Calculations on a neutral S atom on C's site in 4H-SiC(000-1) with an adlayer of H (simulation cell of area 0.98 nm²) with r2SCAN+rVV10 yield a Hirshfeld charge of the S atom (in the fifth atomic layer) of 0.07 e.